Simulation summary

fluorinated α-Al2O3(0001), with 15.3 bridging F per nm², band of the antisymmetric Al-F stretch of F bonded to two Al (mixed with the motion of the slab's own bonds; skeletal bend at Al bonded to three F and three O; the lower in wavenumber of 2 such; 8 modes per cell), computational cell 1.4 nm² in area / r2SCAN+rVV10 / mean length of the bonds involved in the stretch 1.817 Å / Cartesian harmonic force constant k coupling the two atoms along their bond 8.4 eV/Å²
InGaZnO4 (P2/m), interstitial N, with its cations ordered, net spin 2 μB at charge +1 and 1 μB at charge 0, in a metastable form at charge +1 / r2SCAN (remark: one charge is never the lowest (negative U); this method missed its lab check) / (0/+1) donor level above the valence band 0.94 eV / (0/+1) donor level below the conduction band 0.85 eV
reaction ZrCl$_2$(g) + e⁻ → ZrCl⁺(g) + Cl(g) + 2e⁻ / CCSD(T)//ωB97X-D3(BJ) (remark: not checked against measurements) / thermochemical onset at 0 K 11.92 eV
a 4-atom Sb cluster on Si(111), with one CH3 on each top Si atom, unreacted with the surface / PBEsol (remark: the same calculation in r2SCAN+rVV10 missed its lab check) / energy of the heaped or upright form less the flat-lying form -1.96 eV
non-crystalline In–Ga–Zn oxide with [In]:[Ga]:[Zn] = 1:1:4, Zn atom (bonded to 4 O; 3.88 Å from the defect) at interstitial H (charge -1; as H on metal; nearest metals Zn at 1.7 Å, Zn at 1.7 Å, In at 2.8 Å, Ga at 3.0 Å and Zn at 3.4 Å) / LAK on r2SCAN geometries (remark: such values missed their lab check; a learned potential made the glass; usually not the lowest form at this charge; the sign means little, as η is near 1) / ⁶⁷Zn C_Q 20.2 MHz
Nb (Im-3m), Al$_\text{Nb}$ defect / PBEsol + defect scattering theory / residual resistivity per atomic percent in the dilute limit 4.65 μΩ cm per at.%
the transition state of the gas-phase reaction CH3CH2SH + Si(NH2)(OSiH3)3 → NH3 + Si(OSiH3)3(SCH2CH3), singlet path; second reactant: a molecular model of an amino group on oxide; surface modeled: silicon oxynitride / ωB97X-D3(BJ) / magnitude of the imaginary wavenumber 158 1/cm / S–Si distance for the extra bond between the two reactants 3.10 Å / S-Si MBO (additional reactant–reactant bond) 0.16 / net charge of the first reactant fragment from Hirshfeld population analysis -0.20 e
non-crystalline In–Ga–Zn oxide with [In]:[Ga]:[Zn] = 5:1:6, O atom (bonded to 2 In and 1 Zn; 2.85 Å from the defect) at an O vacancy holding one H (charge -1; as H on metal; the missing O was bonded to 1 In, 1 Ga and 1 Zn; nearest metals Ga at 1.6 Å, In at 2.2 Å, Zn at 2.9 Å, In at 3.3 Å and In at 3.5 Å) / r2SCAN (remark: such values missed their lab check; a learned potential made the glass; it may ionize in a larger cell; metals trap two of the electrons, and in HSE06 such forms are almost never as stable as charge +1) / ¹⁷O NMR quadrupolar coupling parameter C_Q 3.90 MHz / electric field gradient asymmetry parameter 0.47
O-deficient site (V_O) with added N close to the a-HfO$_2$/a-InGa$_3$Zn$_2$O$_8$ interface, 2.0 Å into the a-HfO$_2$ from interface 1 / HSE06 (remark: one site in one model) / net spin magnetic moment in charge state +2 1 μ_B / nearest-neighbor distance of the N atom, to O, charge state +2 1.344 Å / IAO charge on the nitrogen atom (q = +2) -0.46 e / largest local magnetic moment by Hirshfeld analysis, on N, charge state +2 0.59 μ_B
β-Si3N4(0001) with 6.0 NH2 and 6.0 NH per nm², reaction N-SiH2I* + NH3 → N-SiH2(NH2)* + HI (co-reactant's ligand exchange; following N-H* + SiH2I2 → N-SiH2I* + HI; the grafted Si is bonded to one NH of the surface), 1.50 nm² cell / r2SCAN+rVV10 (remark: not checked against measurements) / adsorption energy of the reactant before it reacts (negative values mean binding) -0.33 eV / E$_{rxn}$ (separated products vs. separated reactants) 0.50 eV / energy of the adsorbed products relative to the separated reactants, before desorption -0.58 eV / desorption energy of the gaseous product 1.08 eV
Ca-substituted Pbca ZrO$_2$ (antipolar orthorhombic), Ca/(all cations) = 3.12%, compensating O vacancy site fraction = 1.56%, coherent with the (111) plane of the polar phase at -1% biaxial strain, in its own most stable orientation, one SQS supercell (Zr$_{31}$CaO$_{63}$) / LDA (remark: not checked against measurements) / shortest pseudocubic lattice parameter 4.983 Å / intermediate pseudo-cubic cell parameter 5.036 Å / longest pseudocubic axis 5.197 Å
NiSi (Pnma), N at a vacancy trap on the Ni sublattice, N coordination: 3 Si + 1 Ni / r2SCAN (remark: not checked against measurements) / interstitial N–vacancy binding energy without zero-point correction (positive = attractive) 1.98 eV / ZPE-corrected binding energy of interstitial nitrogen to the vacancy (positive for attraction) 1.98 eV
H$_3$PO$_4$ attack on a Ti(OH)$_2$F-OTi(OH)$_3$ cluster representing TiO$_2$ with Ti–O bond rupture in aqueous medium, +3 explicit H₂O, c(etchant) = 1 mol/L, metal first coordinates the entering group, alternative to the most favorable path found / ωB97M-V/C-PCM//B3LYP-D4 (remark: this method missed its lab check; rough, as a constrained structure stands in for a saddle; the metal has fewer neighbors than in many solids, so may react far more easily than its film; the metal may hold too few waters; ωB97M-V's barriers on metals are below measured ones; forms with a further bridge, which can be much lower, were left out) / ΔG‡ at 25 °C (maximum rise in G from the reactants or any prior minimum) 61.5 kJ/mol
the reaction 10/3 RuAl(s) + [RuF5]2(g) → 10/3 AlF3(s) + 16/3 Ru(s) / optB88-vdW//rev-vdW-DF2 (remark: this method missed its lab check, putting depositions too far uphill) / electronic energy change of the reaction, ΔE -25.50 eV / ΔG at 200 °C with each gas at 1 bar -23.91 eV / ΔG at 300 °C with each gas at 1 bar -23.61 eV / ΔG at 400 °C with each gas at 1 bar -23.30 eV
CH$_3$C(CH$_3$)O* on Si/Ti-terminated Ti$_5$Si$_3$(0001) / rev-vdW-DF2 (remark: the program warned about an electronic state) / d$_{min}$(C–Ti), adsorbate C to surface Ti 2.18 Å / d$_{min}$(O–Ti), adsorbate O to surface Ti 2.05 Å / intramolecular C–C bond length of the adsorbed species 1.52 Å / C–O bond distance in the adsorbate 1.47 Å
gaseous Mg(OAc)2 / PBE0-D3(BJ) / distance from the central Mg to the ligand O atom 1.999 Å / q(Mg) of the central atom, IAO 1.65 e / q(Mg) of the central atom from Bader analysis 1.76 e